monoclinic MoCrO5S [No. 6], -1.5% biaxial strain parallel to (001) by DFT-LDA (remark: doubtful: it relaxed to a cell whose proportions differ from the given one's by over 8%) => ΔE vs. the undeformed cell 3.384 meV/atom, average in-plane normal stress (+ tensile, − compressive) -2.390 GPa
monoclinic In7GaTe4Se4 [No. 6], uniaxially strained by -2% along [100] by r²SCAN+D3(BJ) => ΔE vs. the undeformed cell 2.272 meV/atom, σ (uniaxial, tension positive) -1.102 GPa
tetragonal zirconium germanate [No. 119], -1.5% biaxial strain parallel to (110) by r2SCAN meta-GGA => ΔE vs. the undeformed cell 4.703 meV/atom, average in-plane normal stress (+ tensile, − compressive) -3.708 GPa
tetragonal Ba2TiTaO6 [No. 123], (100) biaxial strain, ε∥ = +2.4%, ε⊥ = 0 by MACE-MPA-0 (machine-learned potential) => ΔE vs. the undeformed cell 15.28 meV/atom, average in-plane normal stress (+ tensile, − compressive) 6.979 GPa
hexagonal tungsten phosphide [No. 187], uniaxially strained by +2% along [11-20] by SevenNet-l3i5 (machine-learned potential) => ΔE vs. the undeformed cell 2.629 meV/atom, σ (uniaxial, tension positive) 2.924 GPa
monoclinic Cd5S2Se3 [No. 12], [100], [010] shear strain component = +6.75% by MACE-MPA-0 (machine-learned potential) => ΔE vs. the undeformed cell 9.064 meV/atom, σ_shear 1.854 GPa
tetragonal AuCuAl4 [No. 97], uniaxially strained by +2% along [001] by MACE-MPA-0 (machine-learned potential) => ΔE vs. the undeformed cell 2.757 meV/atom, σ (uniaxial, tension positive) 2.586 GPa
WS2 [P63/mmc], -0.75% uniaxial strain along [1-100] by PET-OMat-S+D3(BJ) (machine-learned potential) => ΔE vs. the undeformed cell 0.709 meV/atom, σ (uniaxial, tension positive) -1.705 GPa
monoclinic Ge7Si5 [No. 8], (001) biaxial strain, ε∥ = -3.6%, ε⊥ = 0 by Tersoff (force field) => ΔE vs. the undeformed cell 38.78 meV/atom, average in-plane normal stress (+ tensile, − compressive) -8.655 GPa
rhombohedral Pb3LaTa3O12 [No. 160], uniaxially strained by +1% along [0001] by PET-OMAD-S+D3(BJ) (machine-learned potential) => ΔE vs. the undeformed cell 0.627 meV/atom, σ (uniaxial, tension positive) 1.565 GPa
rock-salt AgCl [Fm-3m], -1.5% uniaxial strain along [001] by r²SCAN+D4 => ΔE vs. the undeformed cell 0.723 meV/atom, σ (uniaxial, tension positive) -0.750 GPa
orthorhombic Fe4CoPt2Ni [No. 38], [001], [010] shear strain component = +5.4% by PET-OMat-S (machine-learned potential) => ΔE vs. the undeformed cell 13.23 meV/atom, σ_shear 6.660 GPa
zinc-blende AlAs [F-43m], -2% biaxial strain in the (001) plane by PBE+D3 => ΔE vs. the undeformed cell 6.529 meV/atom, average in-plane normal stress (+ tensile, − compressive) -2.277 GPa
orthorhombic Ga2AsSb [No. 25], -1% biaxial strain parallel to (001) by CHGNet 0.3.0 (machine-learned potential) => ΔE vs. the undeformed cell 0.446 meV/atom, average in-plane normal stress (+ tensile, − compressive) -0.250 GPa
rhombohedral MoW3S8 [No. 160], -2.25% biaxial strain parallel to (0001) by GFN1-xTB (tight binding) => ΔE vs. the undeformed cell 12.79 meV/atom, average in-plane normal stress (+ tensile, − compressive) -5.567 GPa
rhombohedral HgZnSeTe [No. 160], uniaxially strained by -3% along [0001] by MACE-MPA-0 (machine-learned potential) => ΔE vs. the undeformed cell 5.050 meV/atom, σ (uniaxial, tension positive) -1.743 GPa